Relaxed structures from a DFT study of interstitial H at the (11-22) twin boundary in WC-type TaN

They can include metastable forms and reference structures, such as a clean host or a free molecule. Learned potentials proposed many of the starting structures, and made any amorphous part.

A periodic cell (HN104Ta104), relaxed in r2SCAN with the first 24 atoms held:
209
Lattice="5.0862 8.2328 0 -5.0862 8.2328 0 0 0 28.5734" pbc="T T T"
Ta 1.896 4.995 0.975
N -2.253 6.936 1.042
N 2.833 6.936 1.042
Ta -3.19 9.112 0.975
Ta 1.896 9.111 0.975
N -2.253 11.053 1.042
N 2.833 11.053 1.042
Ta 1.896 13.228 0.975
Ta -0.49 1.99 1.966
Ta -0.49 6.106 1.966
Ta -0.49 10.223 1.966
Ta -0.49 14.339 1.966
Ta 0.49 4.048 26.608
Ta -4.596 8.164 26.608
Ta 0.49 8.165 26.608
Ta 0.49 12.281 26.608
N -2.832 4.878 27.531
N 2.254 4.878 27.531
N -2.832 8.995 27.531
N 2.254 8.995 27.531
Ta -1.896 7.053 27.599
Ta 3.19 7.053 27.599
Ta -1.896 11.17 27.599
Ta 3.19 11.17 27.599
N 0.361 3.986 2.121
N -4.725 8.102 2.121
N 0.361 8.102 2.121
N 0.361 12.219 2.121
N -2.205 5.04 3.003
N 2.882 5.04 3.003
Ta -3.059 7.107 3.026
Ta 2.027 7.107 3.026
N -2.205 9.157 3.003
N 2.882 9.156 3.003
Ta -3.059 11.223 3.026
Ta 2.027 11.223 3.026
N 0.324 2.001 4.049
N 0.324 6.118 4.049
N 0.324 10.234 4.049
N 0.324 14.351 4.049
Ta -0.503 4.066 4.05
Ta -0.503 8.182 4.05
Ta 4.583 8.182 4.051
Ta -0.503 12.299 4.051
Ta -3.049 5.106 5.085
Ta 2.037 5.106 5.086
N -2.207 7.16 5.086
N 2.879 7.16 5.086
Ta -3.049 9.223 5.086
Ta 2.037 9.223 5.086
N -2.207 11.277 5.086
N 2.879 11.277 5.086
Ta -0.512 2.04 6.112
N 0.337 4.097 6.112
Ta -0.512 6.157 6.111
N -4.749 8.213 6.112
N 0.337 8.213 6.112
Ta -0.512 10.274 6.112
N 0.336 12.33 6.112
Ta -0.512 14.39 6.112
N -2.207 5.146 7.14
N 2.879 5.147 7.142
Ta -3.056 7.204 7.141
Ta 2.03 7.205 7.141
N -2.207 9.263 7.142
N 2.88 9.263 7.142
Ta -3.056 11.321 7.142
Ta 2.03 11.32 7.141
N 0.335 2.079 8.172
Ta -0.514 4.135 8.169
N 0.336 6.195 8.17
Ta -0.513 8.252 8.17
Ta 4.573 8.252 8.172
N 0.335 10.312 8.171
Ta -0.514 12.368 8.172
N 0.335 14.428 8.171
Ta -3.055 5.185 9.195
Ta 2.034 5.186 9.197
N -2.21 7.248 9.195
N 2.877 7.249 9.199
Ta -3.053 9.302 9.197
Ta 2.034 9.303 9.197
N -2.212 11.365 9.199
N 2.876 11.365 9.195
Ta -0.508 2.111 10.237
N 0.32 4.174 10.227
Ta -0.509 6.228 10.227
N -4.765 8.291 10.236
N 0.321 8.291 10.232
Ta -0.509 10.342 10.233
N 0.317 12.407 10.233
Ta -0.507 14.459 10.236
N -2.218 5.245 11.274
N 2.88 5.253 11.289
Ta -3.066 7.298 11.254
Ta 2.022 7.304 11.256
N -2.209 9.364 11.278
N 2.876 9.367 11.282
Ta -3.067 11.417 11.26
Ta 2.013 11.416 11.256
N 0.359 2.189 12.172
N 0.353 6.302 12.167
N 0.349 10.415 12.169
N 0.353 14.54 12.166
Ta -0.517 4.2 12.283
Ta -0.499 8.301 12.317
Ta 4.595 8.306 12.32
Ta -0.51 12.412 12.323
N -2.254 7.463 13.242
N 2.83 7.471 13.245
N -2.267 11.564 13.243
N 2.808 11.582 13.242
Ta -3.198 5.297 13.311
Ta 1.899 5.332 13.303
Ta -3.176 9.398 13.308
Ta 1.891 9.412 13.309
H 0.405 4.281 13.908
Ta -1.899 3.23 15.258
N -2.819 5.403 15.327
N 2.259 5.415 15.336
Ta -1.897 7.353 15.266
Ta 3.19 7.354 15.266
N -2.836 9.539 15.324
N 2.256 9.525 15.328
Ta -1.893 11.477 15.259
Ta 0.497 2.114 16.278
Ta 0.508 6.254 16.271
Ta 0.499 10.364 16.255
Ta 0.504 14.475 16.253
N -0.347 4.239 16.39
N -0.353 8.366 16.409
N 4.73 8.359 16.414
N -0.352 12.48 16.413
Ta -2.015 5.238 17.313
Ta 3.066 5.243 17.318
N -2.875 7.306 17.294
N 2.211 7.311 17.299
Ta -2.021 9.361 17.315
Ta 3.063 9.358 17.319
N -2.875 11.425 17.295
N 2.211 11.424 17.291
N -0.321 2.115 18.344
Ta 0.51 4.168 18.341
N -0.32 6.233 18.342
Ta -4.578 8.281 18.344
Ta 0.507 8.287 18.341
N -0.322 10.35 18.341
Ta 0.508 12.401 18.341
N -0.32 14.463 18.342
N -2.876 5.189 19.375
N 2.21 5.19 19.379
Ta -2.034 7.242 19.376
Ta 3.052 7.244 19.378
N -2.875 9.306 19.377
N 2.21 9.307 19.378
Ta -2.034 11.36 19.378
Ta 3.051 11.36 19.377
Ta 0.513 2.076 20.403
N -0.336 4.137 20.403
Ta 0.512 6.193 20.403
N -0.336 8.254 20.403
N 4.75 8.253 20.405
Ta 0.512 10.31 20.403
N -0.336 12.37 20.403
Ta 0.513 14.425 20.403
Ta -2.03 5.146 21.432
Ta 3.055 5.146 21.433
N -2.88 7.204 21.433
N 2.206 7.204 21.433
Ta -2.031 9.262 21.432
Ta 3.056 9.262 21.433
N -2.88 11.32 21.433
N 2.207 11.32 21.433
N -0.338 2.038 22.462
Ta 0.511 4.098 22.462
N -0.337 6.155 22.462
Ta -4.575 8.215 22.462
Ta 0.511 8.215 22.462
N -0.337 10.271 22.462
Ta 0.511 12.331 22.462
N -0.337 14.387 22.463
N -2.879 5.102 23.488
N 2.206 5.102 23.488
Ta -2.037 7.164 23.488
Ta 3.049 7.164 23.488
N -2.88 9.218 23.488
N 2.207 9.218 23.488
Ta -2.038 11.281 23.488
Ta 3.049 11.281 23.488
Ta 0.503 2.007 24.523
N -0.324 4.059 24.525
Ta 0.503 6.124 24.523
N -0.324 8.176 24.525
N 4.762 8.175 24.525
Ta 0.503 10.24 24.523
N -0.324 12.292 24.525
Ta 0.503 14.357 24.523
Ta -2.026 5.049 25.547
Ta 3.06 5.048 25.547
Ta -2.027 9.165 25.547
Ta 3.06 9.165 25.548
N -2.882 7.098 25.571
N 2.204 7.098 25.571
N -2.882 11.215 25.571
N 2.204 11.215 25.571
N -0.361 1.928 26.453
N -0.361 6.045 26.453
N -0.361 10.161 26.453
N -0.361 14.277 26.453

A periodic cell (HN104Ta104), relaxed in r2SCAN with the first 24 atoms held:
209
Lattice="5.0862 8.2328 0 -5.0862 8.2328 0 0 0 28.5734" pbc="T T T"
Ta 1.896 4.995 0.975
N -2.253 6.936 1.042
N 2.833 6.936 1.042
Ta -3.19 9.112 0.975
Ta 1.896 9.111 0.975
N -2.253 11.053 1.042
N 2.833 11.053 1.042
Ta 1.896 13.228 0.975
Ta -0.49 1.99 1.966
Ta -0.49 6.106 1.966
Ta -0.49 10.223 1.966
Ta -0.49 14.339 1.966
Ta 0.49 4.048 26.608
Ta -4.596 8.164 26.608
Ta 0.49 8.165 26.608
Ta 0.49 12.281 26.608
N -2.832 4.878 27.531
N 2.254 4.878 27.531
N -2.832 8.995 27.531
N 2.254 8.995 27.531
Ta -1.896 7.053 27.599
Ta 3.19 7.053 27.599
Ta -1.896 11.17 27.599
Ta 3.19 11.17 27.599
N 0.362 3.986 2.122
N -4.724 8.103 2.122
N 0.362 8.102 2.122
N 0.362 12.219 2.122
N -2.202 5.041 3.004
N 2.884 5.041 3.004
Ta -3.057 7.108 3.027
Ta 2.029 7.108 3.027
N -2.202 9.158 3.004
N 2.884 9.158 3.004
Ta -3.057 11.224 3.027
Ta 2.029 11.224 3.027
N 0.328 2.003 4.05
N 0.327 6.119 4.05
N 0.328 14.352 4.05
Ta -0.5 4.067 4.051
Ta -0.5 8.184 4.051
Ta 4.586 8.184 4.051
N 0.328 10.235 4.05
Ta -0.5 12.3 4.051
Ta -3.044 5.108 5.087
Ta 2.042 5.108 5.087
N -2.202 7.162 5.087
N 2.884 7.162 5.087
Ta -3.044 9.225 5.087
Ta 2.042 9.225 5.087
N -2.202 11.279 5.087
N 2.884 11.279 5.087
Ta -0.506 2.044 6.113
N 0.343 4.099 6.113
Ta -0.506 6.16 6.113
N -4.743 8.216 6.113
N 0.343 8.216 6.113
Ta -0.505 10.276 6.113
N 0.343 12.332 6.113
Ta -0.506 14.393 6.113
N -2.2 5.149 7.143
N 2.887 5.149 7.142
Ta -3.048 7.208 7.142
Ta 2.037 7.208 7.142
N -2.199 9.266 7.143
N 2.886 9.266 7.143
Ta -3.049 11.324 7.142
Ta 2.037 11.324 7.143
N 0.344 2.083 8.172
Ta -0.505 4.138 8.172
N 0.344 6.199 8.171
Ta -0.504 8.256 8.173
Ta 4.581 8.257 8.171
N 0.344 10.316 8.174
Ta -0.505 12.371 8.173
N 0.344 14.432 8.171
Ta -3.043 5.189 9.198
Ta 2.043 5.189 9.197
N -2.2 7.253 9.197
N 2.886 7.253 9.197
Ta -3.042 9.308 9.198
Ta 2.043 9.308 9.2
N -2.2 11.368 9.199
N 2.885 11.369 9.201
Ta -0.499 2.115 10.234
N 0.33 4.179 10.234
Ta -0.497 6.231 10.233
N -4.755 8.298 10.233
N 0.331 8.296 10.236
Ta -0.496 10.348 10.24
N 0.33 12.413 10.236
Ta -0.498 14.466 10.23
N -2.199 5.26 11.278
N 2.888 5.258 11.276
Ta -3.053 7.31 11.252
Ta 2.031 7.305 11.253
N -2.195 9.374 11.283
N 2.887 9.37 11.284
Ta -3.055 11.422 11.259
Ta 2.028 11.424 11.268
N 0.365 2.195 12.164
N 0.365 6.309 12.165
N 0.368 10.428 12.181
N 0.365 14.55 12.158
Ta -0.488 4.19 12.317
Ta -0.484 8.304 12.323
Ta 4.602 8.306 12.321
Ta -0.491 12.438 12.313
N -2.252 7.471 13.241
N 2.836 7.461 13.236
N -2.244 11.592 13.245
N 2.859 11.599 13.233
Ta -3.175 5.328 13.3
Ta 1.909 5.303 13.305
Ta -3.183 9.416 13.31
Ta 1.911 9.387 13.315
H 1.23 11.489 14.961
Ta -1.949 3.251 15.267
N -2.846 5.424 15.327
N 2.247 5.407 15.328
Ta -1.901 7.362 15.264
Ta 3.178 7.35 15.26
N 2.275 9.45 15.341
N -2.838 9.526 15.335
Ta -1.916 11.477 15.267
Ta 0.505 10.359 16.247
Ta 0.491 2.105 16.251
Ta 0.481 6.239 16.253
Ta 0.484 14.473 16.255
N -0.381 4.233 16.393
N -0.368 8.351 16.406
N 4.723 8.355 16.415
N -0.374 12.481 16.413
Ta -2.038 5.244 17.315
Ta 3.048 5.241 17.318
N -2.888 7.307 17.293
N 2.198 7.301 17.299
Ta 3.057 9.345 17.321
Ta -2.026 9.355 17.316
N -2.891 11.421 17.293
N 2.205 11.418 17.32
N -0.335 2.111 18.34
Ta 0.493 4.161 18.334
N -0.332 6.225 18.336
Ta -4.591 8.28 18.344
Ta 0.498 8.278 18.339
N -0.332 10.344 18.342
Ta 0.496 12.399 18.341
N -0.333 14.461 18.343
N -2.888 5.187 19.377
N 2.197 5.183 19.376
Ta -2.044 7.24 19.375
Ta 3.043 7.239 19.378
N -2.885 9.302 19.376
N 2.2 9.301 19.377
Ta -2.045 11.356 19.376
Ta 3.041 11.356 19.377
Ta 0.504 2.074 20.401
N -0.345 4.133 20.4
Ta 0.503 6.188 20.401
N -0.344 8.249 20.402
N 4.743 8.25 20.405
Ta 0.504 10.305 20.402
N -0.344 12.366 20.402
Ta 0.504 14.422 20.404
Ta -2.038 5.143 21.432
Ta 3.048 5.142 21.432
N -2.887 7.201 21.432
N 2.198 7.2 21.433
Ta -2.038 9.259 21.432
Ta 3.048 9.259 21.432
N -2.887 11.317 21.432
N 2.199 11.317 21.432
N -0.344 2.036 22.461
Ta 0.505 4.096 22.461
N -0.344 6.152 22.461
Ta -4.581 8.213 22.462
Ta 0.505 8.212 22.461
N -0.344 10.268 22.461
Ta 0.505 12.329 22.462
N -0.344 14.385 22.462
N -2.884 5.1 23.488
N 2.202 5.1 23.488
Ta -2.042 7.162 23.488
Ta 3.044 7.162 23.488
N -2.884 9.216 23.488
N 2.202 9.216 23.488
Ta -2.042 11.279 23.488
Ta 3.044 11.279 23.488
Ta 0.5 2.006 24.523
N -0.328 4.058 24.524
Ta 0.5 6.123 24.523
N -0.328 8.174 24.524
N 4.758 8.174 24.525
Ta 0.5 10.239 24.523
N -0.328 12.29 24.525
Ta 0.5 14.355 24.523
Ta -2.028 5.048 25.547
Ta 3.058 5.048 25.547
Ta -2.029 9.164 25.547
Ta 3.058 9.164 25.547
N -2.884 7.097 25.571
N 2.202 7.098 25.571
N -2.884 11.214 25.571
N 2.202 11.214 25.571
N -0.362 1.927 26.453
N -0.362 6.044 26.453
N -0.362 10.16 26.453
N -0.362 14.276 26.453

A periodic cell (HN104Ta104), relaxed in r2SCAN with the first 24 atoms held:
209
Lattice="5.0862 8.2328 0 -5.0862 8.2328 0 0 0 28.5734" pbc="T T T"
Ta 1.896 4.995 0.975
N -2.253 6.936 1.042
N 2.833 6.936 1.042
Ta -3.19 9.112 0.975
Ta 1.896 9.111 0.975
N -2.253 11.053 1.042
N 2.833 11.053 1.042
Ta 1.896 13.228 0.975
Ta -0.49 1.99 1.966
Ta -0.49 6.106 1.966
Ta -0.49 10.223 1.966
Ta -0.49 14.339 1.966
Ta 0.49 4.048 26.608
Ta -4.596 8.164 26.608
Ta 0.49 8.165 26.608
Ta 0.49 12.281 26.608
N -2.832 4.878 27.531
N 2.254 4.878 27.531
N -2.832 8.995 27.531
N 2.254 8.995 27.531
Ta -1.896 7.053 27.599
Ta 3.19 7.053 27.599
Ta -1.896 11.17 27.599
Ta 3.19 11.17 27.599
N 0.361 3.985 2.121
N -4.726 8.101 2.121
N 0.36 8.101 2.121
N 0.36 12.217 2.121
N -2.206 5.038 3.003
N 2.88 5.038 3.003
Ta -3.06 7.105 3.027
Ta 2.026 7.105 3.027
N -2.206 9.155 3.003
N 2.881 9.155 3.003
Ta -3.06 11.221 3.027
Ta 2.026 11.221 3.027
N 0.322 1.998 4.049
N 0.322 6.115 4.049
N 0.322 10.231 4.049
N 0.322 14.347 4.049
Ta -0.505 4.063 4.051
Ta -0.505 8.179 4.051
Ta 4.581 8.179 4.051
Ta -0.505 12.296 4.051
Ta -3.052 5.102 5.086
Ta 2.035 5.102 5.086
N -2.209 7.156 5.086
N 2.877 7.156 5.086
Ta -3.052 9.219 5.086
Ta 2.035 9.219 5.086
N -2.209 11.273 5.086
N 2.877 11.273 5.086
Ta -0.515 2.036 6.112
N 0.334 4.092 6.112
Ta -0.515 6.152 6.112
N -4.752 8.208 6.112
N 0.334 8.208 6.112
Ta -0.515 10.268 6.112
N 0.334 12.324 6.112
Ta -0.515 14.385 6.112
N -2.211 5.14 7.142
N 2.875 5.14 7.142
Ta -3.06 7.198 7.142
Ta 2.026 7.198 7.142
N -2.211 9.256 7.142
N 2.875 9.256 7.142
Ta -3.06 11.314 7.142
Ta 2.026 11.314 7.142
N 0.331 2.072 8.171
Ta -0.518 4.128 8.172
N 0.331 6.188 8.172
Ta -0.518 8.244 8.172
Ta 4.568 8.244 8.172
N 0.331 10.304 8.172
Ta -0.518 12.36 8.172
N 0.331 14.421 8.171
Ta -3.058 5.176 9.197
Ta 2.028 5.178 9.197
N -2.216 7.239 9.197
N 2.87 7.24 9.198
Ta -3.058 9.294 9.197
Ta 2.028 9.293 9.198
N -2.216 11.356 9.197
N 2.871 11.355 9.197
Ta -0.514 2.101 10.233
N 0.314 4.166 10.235
Ta -0.515 6.217 10.234
N -4.773 8.282 10.234
N 0.314 8.281 10.235
Ta -0.515 10.33 10.233
N 0.314 12.396 10.233
Ta -0.516 14.449 10.232
N -2.218 5.238 11.281
N 2.868 5.242 11.28
Ta -3.078 7.288 11.255
Ta 2.013 7.293 11.26
N -2.218 9.354 11.28
N 2.87 9.357 11.281
Ta -3.074 11.408 11.256
Ta 2.013 11.405 11.256
N 0.346 2.182 12.164
N 0.347 6.295 12.166
N 0.345 10.406 12.166
N 0.341 14.524 12.161
Ta -0.504 4.177 12.322
Ta -0.512 8.283 12.324
Ta 4.578 8.292 12.318
Ta -0.509 12.4 12.315
N -2.291 7.447 13.232
N 2.823 7.465 13.243
N -2.271 11.574 13.241
N 2.816 11.57 13.237
Ta -3.217 5.272 13.306
Ta 1.891 5.29 13.309
Ta -3.202 9.408 13.305
Ta 1.876 9.408 13.318
Ta -1.991 7.303 15.236
Ta -1.913 3.25 15.256
N -2.854 5.373 15.338
N 2.266 5.388 15.333
Ta 3.174 7.358 15.265
N -2.834 9.515 15.322
N 2.238 9.541 15.339
Ta -1.893 11.476 15.257
H 0.076 8.554 15.368
Ta 0.499 2.127 16.255
Ta 0.51 6.192 16.251
N -0.341 8.338 16.333
Ta 0.531 10.476 16.276
Ta 0.504 14.494 16.259
N -0.355 4.231 16.41
N 4.726 8.373 16.406
N -0.344 12.499 16.413
Ta -2.018 5.243 17.32
Ta 3.072 5.246 17.318
N -2.875 7.316 17.299
N 2.207 7.308 17.289
Ta -2.018 9.376 17.296
Ta 3.065 9.369 17.315
N -2.87 11.42 17.291
N 2.221 11.447 17.315
N -0.32 2.122 18.341
Ta 0.511 4.17 18.343
N -0.315 6.243 18.331
Ta -4.576 8.295 18.338
Ta 0.525 8.295 18.327
N -0.314 10.361 18.339
N -0.324 14.48 18.348
Ta 0.51 12.423 18.356
N -2.87 5.204 19.38
N 2.214 5.196 19.376
Ta -2.026 7.257 19.366
Ta 3.054 7.251 19.375
N -2.87 9.312 19.367
N 2.208 9.311 19.372
Ta -2.028 11.365 19.376
Ta 3.055 11.37 19.381
Ta 0.516 2.082 20.402
N -0.331 4.145 20.403
Ta 0.516 6.201 20.397
N -0.33 8.259 20.393
N 4.753 8.261 20.402
Ta 0.515 10.316 20.4
N -0.333 12.378 20.407
Ta 0.516 14.438 20.405
Ta -2.027 5.155 21.432
Ta 3.058 5.152 21.432
N -2.875 7.213 21.429
N 2.208 7.21 21.431
Ta -2.027 9.268 21.429
Ta 3.058 9.268 21.432
N -2.877 11.326 21.431
N 2.209 11.327 21.433
N -0.335 2.043 22.461
Ta 0.514 4.104 22.46
N -0.334 6.16 22.459
Ta -4.572 8.221 22.461
Ta 0.514 8.22 22.459
N -0.335 10.276 22.46
Ta 0.514 12.337 22.462
N -0.335 14.394 22.462
N -2.877 5.107 23.487
N 2.208 5.106 23.487
Ta -2.035 7.169 23.486
Ta 3.05 7.168 23.487
N -2.877 9.223 23.486
N 2.208 9.222 23.487
Ta -2.035 11.284 23.487
Ta 3.051 11.285 23.487
Ta 0.505 2.01 24.523
N -0.323 4.062 24.524
Ta 0.505 6.127 24.522
N -0.323 8.178 24.523
N 4.763 8.178 24.524
Ta 0.505 10.243 24.522
N -0.323 12.295 24.524
Ta 0.505 14.36 24.523
Ta -2.026 5.051 25.547
Ta 3.06 5.05 25.547
Ta -2.026 9.167 25.547
Ta 3.06 9.167 25.547
N -2.881 7.1 25.57
N 2.205 7.1 25.57
N -2.881 11.216 25.57
N 2.205 11.216 25.57
N -0.36 1.929 26.453
N -0.36 6.046 26.452
N -0.36 10.162 26.452
N -0.36 14.278 26.453

A slab (HN104Ta104), relaxed in r2SCAN with the first 24 atoms held:
209
Lattice="5.0862 8.2328 0 -5.0862 8.2328 0 0 0 39.57" pbc="T T F"
Ta 0.494 4.052 17.817
Ta -4.592 8.169 17.817
Ta 0.494 8.169 17.817
Ta 0.494 12.285 17.817
N -2.828 4.882 18.742
N 2.258 4.882 18.742
N -2.828 8.999 18.742
N 2.258 8.998 18.742
Ta -1.891 7.058 18.809
Ta 3.195 7.058 18.809
Ta -1.891 11.175 18.809
Ta 3.195 11.174 18.809
Ta 1.895 5 20.758
N -2.254 6.94 20.825
N 2.832 6.94 20.825
Ta -3.191 9.116 20.758
Ta 1.895 9.116 20.758
N -2.254 11.057 20.825
N 2.832 11.057 20.825
Ta 1.895 13.233 20.758
Ta -0.491 1.994 21.75
Ta -0.491 6.11 21.75
Ta -0.491 10.227 21.75
Ta -0.491 14.343 21.75
N -2.824 5.482 6.502
N 2.262 5.482 6.502
Ta -1.985 7.275 6.524
Ta 3.101 7.275 6.524
N -2.824 9.599 6.502
N 2.262 9.599 6.502
Ta -1.985 11.391 6.524
Ta 3.101 11.391 6.524
Ta 0.474 2.142 7.467
Ta 0.474 6.258 7.467
Ta 0.474 10.374 7.467
Ta 0.474 14.491 7.467
N -0.374 4.224 7.602
N -0.374 8.34 7.602
N 4.712 8.34 7.602
N -0.374 12.457 7.602
Ta -2.036 5.251 8.522
Ta 3.05 5.251 8.522
N -2.864 7.316 8.509
N 2.222 7.316 8.509
Ta -2.036 9.367 8.522
Ta 3.05 9.367 8.522
N -2.864 11.432 8.509
N 2.222 11.432 8.509
N -0.323 2.122 9.543
Ta 0.505 4.173 9.544
N -0.323 6.238 9.543
Ta -4.581 8.289 9.544
Ta 0.505 8.29 9.544
N -0.323 10.354 9.543
Ta 0.505 12.406 9.544
N -0.323 14.471 9.543
N -2.875 5.197 10.587
N 2.211 5.197 10.587
Ta -2.035 7.247 10.588
Ta 3.051 7.247 10.588
N -2.875 9.313 10.587
N 2.211 9.313 10.587
Ta -2.035 11.363 10.588
Ta 3.051 11.363 10.588
Ta 0.513 2.082 11.607
N -0.337 4.143 11.61
Ta 0.513 6.199 11.607
N -0.337 8.26 11.61
N 4.75 8.259 11.61
Ta 0.513 10.315 11.607
N -0.337 12.376 11.61
Ta 0.513 14.431 11.607
Ta -2.03 5.151 12.64
Ta 3.056 5.151 12.64
N -2.88 7.209 12.643
N 2.206 7.209 12.643
Ta -2.03 9.267 12.64
Ta 3.056 9.267 12.64
N -2.88 11.325 12.643
N 2.206 11.325 12.643
N -0.336 2.043 13.67
Ta 0.512 4.104 13.669
N -0.336 6.159 13.67
Ta -4.574 8.22 13.669
Ta 0.512 8.22 13.669
N -0.336 10.276 13.67
Ta 0.512 12.337 13.669
N -0.336 14.392 13.67
N -2.878 5.107 14.697
N 2.208 5.107 14.697
Ta -2.036 7.169 14.697
Ta 3.05 7.169 14.697
N -2.878 9.223 14.697
N 2.208 9.223 14.697
Ta -2.036 11.286 14.696
Ta 3.05 11.286 14.697
Ta 0.505 2.012 15.731
N -0.322 4.064 15.734
Ta 0.505 6.129 15.731
N -0.322 8.18 15.734
N 4.764 8.18 15.734
Ta 0.505 10.245 15.731
N -0.322 12.297 15.734
Ta 0.505 14.362 15.731
Ta -2.024 5.053 16.756
Ta 3.062 5.053 16.756
N -2.879 7.103 16.781
N 2.207 7.103 16.781
Ta -2.024 9.17 16.756
Ta 3.062 9.17 16.756
N -2.879 11.219 16.78
N 2.207 11.219 16.781
N -0.357 1.932 17.662
N -0.357 6.049 17.662
N -0.357 10.165 17.662
N -0.357 14.282 17.662
N 0.361 3.99 21.906
N -4.725 8.107 21.906
N 0.361 8.107 21.906
N 0.361 12.223 21.906
N -2.204 5.045 22.787
N 2.882 5.045 22.787
Ta -3.059 7.111 22.811
Ta 2.027 7.111 22.811
N -2.204 9.161 22.787
N 2.882 9.161 22.787
Ta -3.059 11.228 22.811
Ta 2.027 11.228 22.811
N 0.325 2.006 23.834
Ta -0.502 4.07 23.836
N 0.325 6.122 23.834
Ta -0.502 8.187 23.836
Ta 4.584 8.187 23.836
N 0.325 10.239 23.834
Ta -0.502 12.303 23.836
N 0.325 14.355 23.834
Ta -3.047 5.111 24.871
Ta 2.039 5.111 24.871
N -2.205 7.165 24.871
N 2.881 7.165 24.87
Ta -3.047 9.228 24.871
Ta 2.039 9.227 24.87
N -2.205 11.282 24.871
N 2.881 11.281 24.87
Ta -0.509 2.046 25.898
N 0.339 4.101 25.898
Ta -0.509 6.162 25.898
N -4.747 8.218 25.898
N 0.339 8.218 25.897
Ta -0.509 10.279 25.898
N 0.339 12.335 25.898
Ta -0.508 14.395 25.898
N -2.203 5.151 26.924
N 2.882 5.151 26.926
Ta -3.052 7.209 26.927
Ta 2.034 7.209 26.926
N -2.204 9.269 26.926
N 2.884 9.267 26.924
Ta -3.053 11.326 26.928
Ta 2.033 11.325 26.926
N 0.338 2.086 27.96
Ta -0.51 4.14 27.96
N 0.34 6.199 27.957
Ta -0.51 8.257 27.96
Ta 4.577 8.259 27.961
N 0.339 10.318 27.957
Ta -0.509 12.373 27.962
N 0.341 14.434 27.957
Ta -3.049 5.187 28.979
Ta 2.037 5.189 28.979
N -2.206 7.255 28.98
N 2.882 7.255 28.976
Ta -3.05 9.307 28.981
Ta 2.037 9.305 28.977
N -2.212 11.376 28.984
N 2.879 11.37 28.98
Ta -0.506 2.119 30.031
N 0.325 4.18 30.026
Ta -0.503 6.229 30.023
N -4.76 8.299 30.029
N 0.324 8.297 30.019
Ta -0.504 10.349 30.023
N 0.325 12.412 30.02
Ta -0.492 14.464 30.022
Ta -3.044 7.31 31.044
Ta 2.038 7.31 31.031
Ta 2.029 11.421 31.049
N -2.216 5.246 31.059
N 2.883 5.262 31.071
N -2.226 9.377 31.058
N 2.865 9.366 31.061
Ta -3.051 11.431 31.056
N 0.371 2.171 31.971
N 0.371 6.295 31.976
N 0.374 10.381 31.966
N 0.384 14.529 31.963
Ta -0.504 4.196 32.101
Ta -0.47 8.317 32.101
Ta 4.622 8.309 32.109
Ta -0.498 12.421 32.105
Ta -3.106 5.22 33.043
Ta 1.993 5.315 33.02
Ta -3.103 9.34 33.045
Ta 1.98 9.319 33.038
N -2.243 11.66 33.031
N 2.806 7.499 33.063
N -2.251 7.552 33.062
N 2.799 11.645 33.062
H 0.48 4.428 33.81
